First-principles data

| Formula | Case | Method | Remark | Result |
|---|---|---|---|---|
| non-crystalline Ta$_{60}$C$_{15}$N$_{25}$ | prepared by the melt-quenching technique | PBEsol | a learned potential made the glass | typical d$_{NN}$(C–C) 3.09 angstrom; typical separation between each C atom and its closest N atom 2.87 angstrom; typical separation between each C atom and its closest Ta atom 2.12 angstrom; typical d$_{NN}$(N–N) 2.72 angstrom; typical separation between each N atom and its closest Ta atom 2.06 angstrom; typical d$_{NN}$(Ta–Ta) 2.80 angstrom |
| amorphous Ru72Ta18C10 | melt-quenched | PBEsol | a learned potential made the glass | typical d$_{NN}$(C–C) 3.47 angstrom; typical separation between each C atom and its closest Ta atom 2.31 angstrom; typical separation between each C atom and its closest Ru atom 2.00 angstrom; typical d$_{NN}$(Ta–Ta) 3.10 angstrom; typical separation between each Ta atom and its closest Ru atom 2.55 angstrom; typical d$_{NN}$(Ru–Ru) 2.54 angstrom |
| non-crystalline Ta$_{72}$Al$_{18}$C$_{10}$ | prepared by the melt-quenching technique | PBEsol | a learned potential made the glass | typical d$_{NN}$(C–C) 3.60 angstrom; typical separation between each C atom and its closest Al atom 3.18 angstrom; typical separation between each C atom and its closest Ta atom 2.12 angstrom; typical d$_{NN}$(Al–Al) 2.69 angstrom; typical separation between each Al atom and its closest Ta atom 2.67 angstrom; typical d$_{NN}$(Ta–Ta) 2.72 angstrom |